DFT results

* Ga₂AlInP₄ (space group Pm): DFT-HSE06 (remark: doubtful: it includes the strain energy of another functional's geometry) alloy formation enthalpy from the Pm parent compounds GaAlP₂ and GaInP₂ 10.69 meV atom⁻¹